Simulation summary

At the r2SCAN level, K3EuF7 (Cm) shows a minimum Eu–F interatomic distance of 2.18 Å and a minimum K–F interatomic distance of 2.58 Å.
According to HSE06, Cs2Nd2PaSe6 (C2/m) (remark: 4f levels left out) has a calculated smallest direct band-gap energy Eg,dir of 2.02 eV.
According to r2SCAN, SrNi6Ge4 (P-6m2) has a PDOS(EF) of strontium 4d orbitals per eV per atom of Sr of 0.42, a PDOS(EF) of nickel 3d orbitals per eV per atom of Ni of 0.53, a PDOS(EF) of germanium 4s orbitals per eV per atom of Ge of 0.032 and a PDOS(EF) of germanium 4p orbitals per eV per atom of Ge of 0.32.
At the r2SCAN level, GaCrRhO6 (P42nm) shows a PDOS(EF) of gallium 4s orbitals per eV per atom of Ga of 0.007, a PDOS(EF) of gallium 4p orbitals per eV per atom of Ga of 0.022, a PDOS(EF) of chromium 3d orbitals per eV per atom of Cr of 0.68, a PDOS(EF) of rhodium 4d orbitals per eV per atom of Rh of 0.58 and a PDOS(EF) of oxygen 2p orbitals per eV per atom of O of 0.19.
According to r2SCAN, Sr2Pt4Al3Ge (P-4m2) (remark: metallic, and in good metals electrons carry most of the heat) has a Pugh ratio (K/G) of 4.81, a vl of 3.83 km/s, a S-wave velocity VS of 1.54 km/s, an average sound velocity of 1.75 km/s, a ΘD of 193 K and a κ_min of 0.53 W/m·K.
According to r2SCAN shifted to the HSE06 gap, Ac2ClF5 (Immm) has a n∞ of 1.62, an electronic contribution to the dielectric constant of 2.61, a refractive index n (λ = 589 nm) of 1.63, a birefringence Δn at long wavelengths of 0.037, an optical anisotropy Δn (589 nm) of 0.040 and a Vd of 69.
At the r2SCAN level, VCoIr (P63/mmc) shows a real part of the dielectric constant at a wavelength of 633 nm of 17 and an ε″(633 nm) of 45.
According to r2SCAN, sodium hexafluorotantalate (NaTaF6) (Fm-3m) has a density-of-states mass of conduction electrons of 32 m₀, a Nc at 300 K of 4.5e+21 per cm³, an energy offset of the second conduction band from the first of 0.00 eV, a hole mass of 7.6 m₀, a m*_DOS,h of 25 m₀ and a valence-band effective DOS at 300 K of 3.1e+21 per cm³.
According to r2SCAN, In8Sb (I4/mmm) has a nearest-neighbour In–In distance of 3.11 Å and a minimum In–Sb interatomic distance of 3.14 Å.
At the r2SCAN with spin–orbit coupling level, Ag10Ge4O13 (P-1) shows a VB spin splitting of 0.00 meV, a valence-band spin-splitting constant of 0.00 eV Å, a conduction-electron spin splitting of 0.00 meV and a spin-splitting parameter α of the conduction band of 0.00 eV Å.
According to r2SCAN, HfZrAuIn (P4mm) has a λ_dip (reflectance) of 410 nm and a reflectivity at the dip wavelength of 42 %.
According to r2SCAN, MgPdCuAl (F-43m) has an absorption cross section per unit volume of a small sphere in water from 400 to 700 nm of 26 μm²/μm³ and an absorption cross section per unit volume of a small sphere in water from 700 to 1350 nm of 1.3 μm²/μm³.
At the HSE06 level, Sc6SiTe3Se2 (C2/m) shows a calculated band gap Eg of 0.0 eV.
According to HSE06, Cs2RbPdF6 (I4/mmm) has a calculated band gap Eg of 2.9 eV.
At the r2SCAN+U level, CoSn2O5 (Cmcm) shows a mean atomic volume of 13 Å^3/atom.
At the r2SCAN level, Ag2Zn4Al (R-3m) shows an average Bader charge of Ag of -0.15 e, an average Bader charge of Zn of -0.03 e and an average Bader charge of Al of 0.43 e.
At the r2SCAN level, Hg2GeO4 (Fddd) shows a C44 of 8.7 GPa, a C55 of 42.0 GPa and a C66 of 13.3 GPa.
At the r2SCAN level, Ti2VAlC (P4/mmm) shows a real part of the dielectric constant at a wavelength of 633 nm of 10 and an ε″(633 nm) of 21.
According to r2SCAN, Y5In2O (Pnma) has a total magnetic moment per atom of 0.1 μB/atom.
At the r2SCAN level, NiCu3 (Pmmm) shows a hyperbolic spectral bandwidth Δ(ħω) of 0.00 eV and an average interband ε₂ between 800 and 2500 nm of 35.
At the HSE06 level, Pb5Bi17O23(PO4)5 (Cm) shows a calculated smallest direct band-gap energy Eg,dir of 3.74 eV, a calculated Eg (with SOC) of 3.41 eV and a calculated minimum vertical band gap in the presence of SOC of 3.47 eV.
According to r2SCAN, Ni8GeAs2 (C2/m) has a D(EF) of 0.57 per eV per atom.
According to r2SCAN, Sr2MgRh4As3 (P-4m2) has a Mg quadrupolar coupling constant CQ (absolute value) of 0.652 MHz and a highest Mg NQR frequency of 0.196 MHz.
At the r2SCAN+rVV10 level, KHICl (Pm) shows an electron band mass of 0.44 m₀.